First-principles data

GFN1-xTB (tight binding) run on In2Ga2P3As in R3m, +3% uniaxial strain along [0001] finished: elastic strain energy = 6.974 meV per atom, uniaxial stress (+ tensile, − compressive) = 3.086 GPa
GGA-PBE run on B2AsSb in R3m, +2% uniaxial strain along [0001] finished: elastic strain energy = 5.174 meV per atom, uniaxial stress (+ tensile, − compressive) = 4.992 GPa
PW91 run on Hg2STe in P3m1, +2% uniaxial strain along [0001] finished: elastic strain energy = 2.094 meV per atom, uniaxial stress (+ tensile, − compressive) = 1.106 GPa
PET-MAD-S 1.6 (machine-learned potential) run on BaSrTi2O6 (BST50) in Amm2, -1% uniaxial strain along [100] finished: elastic strain energy = 0.931 meV per atom, uniaxial stress (+ tensile, − compressive) = -2.393 GPa
DFT-LDA run on InGaSSe in P-6m2, -2% uniaxial strain along [0001] finished: elastic strain energy = 1.504 meV per atom, uniaxial stress (+ tensile, − compressive) = -0.878 GPa
SevenNet-l3i5 (machine-learned potential) run on δ3-molybdenum mononitride, -2.4% biaxial strain in the (0001) plane finished: elastic strain energy = 17.63 meV per atom, mean in-plane stress (negative in compression) = -12.40 GPa
GGA-PBEsol run on AlGaAs2 in P-4m2, +1.6% biaxial strain in the (001) plane finished: elastic strain energy = 3.793 meV per atom, mean in-plane stress (negative in compression) = 1.683 GPa
GGA-PBEsol run on ReO3-type tungstic oxide, -3% uniaxial strain along [110] finished: elastic strain energy = 9.108 meV per atom, uniaxial stress (+ tensile, − compressive) = -6.979 GPa
MACE-MPA-0 (machine-learned potential) run on SrAg2ZrSn2 in R3m, +1.6% biaxial strain in the (0001) plane finished: elastic strain energy = 3.923 meV per atom, mean in-plane stress (negative in compression) = 1.477 GPa
GGA-PBE run on Al5GaP6 in P31m, +0.8% biaxial strain in the (0001) plane finished: elastic strain energy = 1.522 meV per atom, mean in-plane stress (negative in compression) = 1.448 GPa
GGA-PBEsol run on YIn2N3 in C2/c, -4.5% biaxial strain in the (001) plane finished: elastic strain energy = 66.94 meV per atom, mean in-plane stress (negative in compression) = -19.21 GPa
GGA-PBEsol run on CdZnS2 in P3m1, +2% uniaxial strain along [0001] finished: elastic strain energy = 2.528 meV per atom, uniaxial stress (+ tensile, − compressive) = 1.991 GPa
GGA-PBEsol run on Ba2ZrTiO6 in P4/mmm, -1% uniaxial strain along [001] finished: elastic strain energy = 1.313 meV per atom, uniaxial stress (+ tensile, − compressive) = -2.919 GPa
SevenNet-0 (machine-learned potential) run on ZrTi2MoSi8 in C222, -3.6% uniaxial strain along [001] finished: elastic strain energy = 9.993 meV per atom, uniaxial stress (+ tensile, − compressive) = -6.366 GPa
Tersoff (force field) run on Ge2Si3 in R3m, -1.2% biaxial strain in the (0001) plane finished: elastic strain energy = 3.913 meV per atom, mean in-plane stress (negative in compression) = -2.523 GPa
PET-OMat-S (machine-learned potential) run on Si3Ge5 in Cm, +1% biaxial strain in the (001) plane finished: elastic strain energy = 2.058 meV per atom, mean in-plane stress (negative in compression) = 1.429 GPa
rigid-ion Morse (force field) run on MgZn4O5 in I-4, +2% biaxial strain in the (001) plane, other dimensions held finished: elastic strain energy = 8.294 meV per atom, mean in-plane stress (negative in compression) = 5.387 GPa
MACE-MPA-0 (machine-learned potential) run on Zn2SO in Cm, +1.5% shear strain between [001] and [100] finished: elastic strain energy = 0.325 meV per atom, shear stress = 0.433 GPa
GFN1-xTB (tight binding) run on GaAlPAs in Pmm2, -2.4% uniaxial strain along [010], other dimensions held finished: elastic strain energy = 4.921 meV per atom, uniaxial stress (+ tensile, − compressive) = -3.064 GPa
MACE-MPA-0 (machine-learned potential) run on TaNbRu5Pt in Pmm2, -2% biaxial strain in the (001) plane finished: elastic strain energy = 15.92 meV per atom, mean in-plane stress (negative in compression) = -8.697 GPa
MACE-MPA-0 (machine-learned potential) run on BiTeI (bismuth telluride iodide), 2D slab, +1% biaxial strain in its plane finished: elastic strain energy = 1.083 meV per atom, mean normal membrane stress (tension positive) = 0.299 N/m
r²SCAN run on VNiCu in Imm2, +1.5% uniaxial strain along [001] (remark: doubtful: it includes the strain energy of another functional's geometry) finished: elastic strain energy = 1.347 meV per atom
PET-OMat-S (machine-learned potential) run on ScVGe4 in F222, +1% biaxial strain in the (010) plane, other dimensions held finished: elastic strain energy = 2.590 meV per atom, mean in-plane stress (negative in compression) = 2.471 GPa
PET-OMat-S (machine-learned potential) run on InGaZnO4 (IGZO) in R3m, +2.4% biaxial strain in the (0001) plane, other dimensions held finished: elastic strain energy = 14.14 meV per atom, mean in-plane stress (negative in compression) = 7.302 GPa
GGA-PBEsol run on CuGaW2O8 in P2, -1.5% biaxial strain in the (001) plane finished: elastic strain energy = 4.173 meV per atom, mean in-plane stress (negative in compression) = -4.334 GPa
GGA-PBEsol run on monoclinic rubidium tantalate, +2.4% uniaxial strain along [010] finished: elastic strain energy = 3.611 meV per atom, uniaxial stress (+ tensile, − compressive) = 3.020 GPa
MACE-MPA-0+D3(BJ) (machine-learned potential) run on Ge3Si3N8 in R3, -4.5% biaxial strain in the (0001) plane finished: elastic strain energy = 68.01 meV per atom, mean in-plane stress (negative in compression) = -23.56 GPa
SevenNet-0 (machine-learned potential) run on Sr2TiNbO6 in P4/mmm, +3% uniaxial strain along [100], other dimensions held finished: elastic strain energy = 9.831 meV per atom, uniaxial stress (+ tensile, − compressive) = 7.797 GPa
DFT-LDA run on Mg2SSe in P-4m2, +1.6% uniaxial strain along [001], other dimensions held finished: elastic strain energy = 1.256 meV per atom, uniaxial stress (+ tensile, − compressive) = 1.031 GPa
GGA-PBEsol run on WMoSi4 in C2/m, +2% uniaxial strain along [100], other dimensions held finished: elastic strain energy = 8.278 meV per atom, uniaxial stress (+ tensile, − compressive) = 9.779 GPa
CHGNet 0.3.0 (machine-learned potential) run on InY2AlN4 in P3m1, +1% biaxial strain in the (0001) plane, other dimensions held finished: elastic strain energy = 2.135 meV per atom, mean in-plane stress (negative in compression) = 2.169 GPa
DFT-LDA run on BC2N in Pmm2, +1.5% uniaxial strain along [010] finished: elastic strain energy = 3.613 meV per atom, uniaxial stress (+ tensile, − compressive) = 13.11 GPa